{"formula": "C2H5 adsorbed on Al-terminated RuAl(100) precovered with 9.3 Al per nm²", "case": "1.07 nm² cell", "xc": "RPBE//rev-vdW-DF2", "remark": "the same calculation in rev-vdW-DF2 missed its lab check on clean surfaces", "formation energy (against CH4(g) and H2(g)) [eV]": 1.43, "change in adsorption energy from the clean surface (positive if weaker) [eV]": 0.17}
{"formula": "dissociative attachment of a free electron to TiH₂Cl (gas phase, products TiH₂⁻ and Cl)", "xc": "r²SCAN-D4//ωB97X-D3(BJ)", "remark": "not checked against measurements; a ground state's spin is unsure", "thermochemical threshold energy at 0 K [eV]": 4.12}
{"formula": "amorphous SiO₂ with an orthorhombic HfO₂(100) overlayer", "case": "O atom (bonded to 2 Si at 1.60 to 1.61 Å with an angle of 151°; 5.5 Å from the defect's centre; 3.6 Å into the amorphous SiO2 from the interface) at interstitial O (charge 0; 6.2 Å into the amorphous SiO2 from the interface) in a stack", "xc": "HSE06 ΔSCF", "remark": "atoms' shifts narrowly missed their lab check; one small model of the interface", "core-level O 1s binding-energy shift (relative to the same atom without the defect) [eV]": 0.02}
{"formula": "the gas-phase ion-pair formation e⁻ + GaF2I → GaFI⁺ + F⁻ + e⁻", "xc": "PBE0-D3(BJ)//ωB97X-D3(BJ)", "remark": "not checked against measurements", "thermochemical threshold energy at 0 K [eV]": 9.84}
{"formula": "amorphous HfO₂ slab terminated by 6.7 F per nm²", "case": "reaction BuSH → SBu* + H* (by S-H scission; BuSH = butanethiol), 1.19 nm² surface unit cell", "xc": "HSE06-D3(BJ)//r²SCAN+rVV10", "remark": "r2SCAN+rVV10 missed its lab check on barriers; one patch of a glass that a learned potential made; the slab has a lower form", "transition-state energy (relative to the separated reactants) [eV]": -0.71}
{"formula": "4H-SiC", "case": "Ni interstitial defect, ground-state structure at each charge state q", "xc": "DD-r²SCAN", "remark": "not checked against measurements", "transition level above valence band (+2/+1) [eV]": 0.56, "pressure coefficient of the transition level's height above the valence band (+2/+1) [meV/GPa]": 11, "pressure coefficient of the transition level's depth below the conduction band (+2/+1) [meV/GPa]": -8}
{"formula": "gas-phase reaction TaCl4(NMe2) → TaCl4 + NMe2", "xc": "a collision-limit estimate on r²SCAN-D4//PBE0-D3(BJ)", "remark": "not checked against measurements", "log10 of an upper bound on the high-pressure rate constant in s⁻¹ (200 °C)": -13.1, "log10 of an upper bound on the high-pressure rate constant in s⁻¹ (300 °C)": -7.5, "log10 of an upper bound on the high-pressure rate constant in s⁻¹ (400 °C)": -3.6}
{"formula": "transition state 1 of the Si(NHSiH₃)₂F-NHSiH₃ + H₂PO₄⁻ reaction in water (Si-N cleavage, silicon nitride cluster model)", "case": "3 further explicit waters, etchant at 1 mol/L, associative path; at this point: Si-O forms", "xc": "ωB97M-V/SMD//B3LYP-D4", "Si-N Wiberg bond order (bond to the leaving group)": 0.71, "intrinsic atomic orbital charge on the central Si [e]": 1.81, "intrinsic atomic orbital charge on the leaving N [e]": -1.17, "Si-O Wiberg bond order (forming bond)": 0.14}
{"formula": "atomic Cl surface species on the Si-terminated (101̄2) face of TaSi₂", "xc": "detailed balance with unit sticking on optB88-vdW//rev-vdW-DF2", "remark": "the same calculation in rev-vdW-DF2 missed its lab check on binding energies", "log10 of the desorption rate constant in s⁻¹ (200 °C)": -23.1, "log10 of the desorption rate constant in s⁻¹ (300 °C)": -16.5, "log10 of the desorption rate constant in s⁻¹ (400 °C)": -11.9}
{"formula": "wurtzite AlN doped with 41.7% Sc on the cation sites, with the dopants aligned in continuous columns along the c axis", "case": "Al₂₈Sc₂₀N₄₈ cell relaxed to zero stress, P reversal in 48 f.u., lowest-energy path obtained with no constraints imposed", "xc": "HSE06 on r²SCAN+rVV10 geometries", "remark": "not checked against measurements", "switching barrier [meV per formula unit]": 53.9}
{"formula": "amorphous In2O3", "case": "O atom (bonded to 3 In; 3.08 Å from the defect) at an O vacancy holding one H (charge +1; as H on metal; the missing O was bonded to 3 In; nearest metals In at 2.0 Å, In at 2.2 Å, In at 2.5 Å, In at 3.2 Å and In at 3.7 Å)", "xc": "r2SCAN", "remark": "not checked against measurements; a learned potential made the glass; without the cell's charged background, about 0.2 eV higher per unit of positive charge; with the core hole its sign may differ", "initial-state O 1s binding-energy shift (relative to its element's mean in the defect-free film) [eV]": -0.25, "initial-state O 1s binding-energy shift (relative to the same atom without the defect) [eV]": -0.14}
{"formula": "β-Ga₂O₃(100) slab in vacuum (6 cation layers, bulk space group C2/m)", "case": "indexed on a 12.2 × 3.0 × 5.8 Å cell, 2×1 cell, with 1 × (O replaced by 2 F) on each face per 35 Å² cell", "xc": "r²SCAN+rVV10", "remark": "the same calculation in HSE06 missed its lab check; the k-mesh can miss a band edge", "ionisation energy (from the bulk band edge, mean of both faces) [eV]": 9.56}